First-principles data

Task: estimate the r²SCAN result for Ga<sub>2</sub>NP [P3m1] (+1.2% biaxial strain in the (10-10) plane) (remark: doubtful: the average over energy may be far from the value at the Fermi level itself, and can even change the other way).
Answer: density of states within about 0.2 eV of the Fermi level 0.065 states/eV per atom

Task: estimate the AFQMC result for LiHF<sub>2</sub> [R-3m].
Answer: cohesive energy 3.917 eV/atom

Q: What does HSE06 give for HfPt<sub>2</sub>Ge<sub>3</sub> (hafnium platinum germanide) [Pm]?
A: The density of states within about 0.2 eV of the Fermi level is 0.401 states/eV per atom.

Q: What does r²SCAN give for Ca<sub>2</sub>K<sub>2</sub>IBr<sub>5</sub> [Amm2] (remark: doubtful)?
A: The hole mass (harmonic mean over directions) is 1.462 m_e.

Task: estimate the GGA-PBEsol result for Zn<sub>3</sub>Be<sub>3</sub>S<sub>5</sub>Se [P3m1] (+2% biaxial strain in the (0001) plane).
Answer: volume 17.7 Å³/atom

Task: estimate the GGA-PBEsol result for Pb<sub>5</sub>Se<sub>4</sub>Te [C2/m] (+1.5% uniaxial strain along [001]) (remark: without LO-TO splitting).
Answer: highest zone-center phonon 133 cm-1

Q: What does r²SCAN give for NiGeO<sub>3</sub> [R-3]?
A: The formation energy is -1.57 eV/atom.

Q: What does optB88-vdW give for Heusler AlCu<sub>2</sub>Sc?
A: The density of states within about 0.2 eV of the Fermi level is 0.413 states/eV per atom and the mean Fermi velocity is 5.593 10⁵ m/s.

Q: What does LDA give for BiGa<sub>2</sub>AsO<sub>8</sub> [Cmmm]?
A: The volume is 10.6 Å³/atom.

Task: estimate the r²SCAN result for Cs<sub>2</sub>Rb<sub>2</sub>BeP<sub>2</sub> (cesium rubidium beryllium phosphide) [R-3m].
Answer: mean electronic relative permittivity 4.291 and long-wavelength refractive index (mean over directions) 2.071

Task: estimate the HSE12s result for AuGaTe<sub>2</sub> (gold gallium telluride) [P3m1].
Answer: calculated band gap 0.00 eV

Q: What does r2SCAN+SOC give for Ti4InSiN2 [P-6m2]?
A: The formation energy is -1.26 eV/atom.

Task: estimate the r²SCAN result for the La-Ti-Co compound LaTi<sub>2</sub>Co<sub>2</sub> [Fmmm].
Answer: volume 17.6 Å³/atom

Task: estimate the HSE06 result for Pt<sub>2</sub>RbCsFr<sub>2</sub>H<sub>4</sub> [Amm2].
Answer: highest zone-centre vibration of the computed cell 1964 cm⁻¹ and energy of mixing from Fr3CsPt2H4 and CsRb3Pt2H4 in the Amm2 structure 4.289 meV/atom

Q: What does GGA-PBEsol give for Cs2PtH2 [I4/mmm]?
A: The highest zone-centre vibration of the computed cell is 1972 cm⁻¹.

Task: estimate the mBJ result for GaKSiSeS<sub>3</sub> [P1] (remark: doubtful).
Answer: hole mass (harmonic mean over directions) 3.443 m_e

Q: What does r²SCAN give for Li2CuVS3Se [Cm]?
A: The formation energy is -1.06 eV/atom.

Task: estimate the SevenNet-l3i5 (machine-learned potential) result for Cs<sub>2</sub>AuI (cesium gold iodide) [Fm-3m] (remark: without LO-TO splitting).
Answer: highest zone-center phonon 54 cm-1

Q: What does BLYP give for ZrNb<sub>2</sub>N<sub>3</sub> (zirconium niobium nitride) [P-6m2]?
A: The formation energy is -1.22 eV/atom.

Q: What does Tersoff (force field) give for GeSi<sub>3</sub> [P-6m2] (-1% biaxial strain in the (0001) plane)?
A: The energy relative to the unstrained cell is 2.717 meV/atom and the mean in-plane stress, positive in tension is -2.134 GPa.

Q: What does v2-sregTM give for half-Heusler SnIrNb (remark: doubtful)?
A: The hole mass (harmonic mean over directions) is 0.413 m_e.

Task: estimate the HSE06 result for CsLiCu<sub>2</sub>Br<sub>4</sub> (cesium lithium copper bromide) [I222] (-0.5% uniaxial strain along [100]).
Answer: calculated smallest direct gap 4.294 eV

Q: What does RPA@r2SCAN give for HgN<sub>2</sub> (mercury nitride) [C2/m] (remark: doubtful: it includes the strain energy of another functional's geometry)?
A: The formation energy is 0.05 eV/atom.

Q: What does r²SCAN give for Sr<sub>2</sub>Si<sub>3</sub>Al [P-6m2] (on the lattice of Sr2Ga3Al)?
A: The resistivity from phonons at 300 K (in the basal plane) is 44.30 μΩ cm, the resistivity from phonons at 300 K (along c) is 149.9 μΩ cm, the electron-phonon coupling constant λ is 0.985 and the electrons' mean free path at 300 K is 3.413 nm.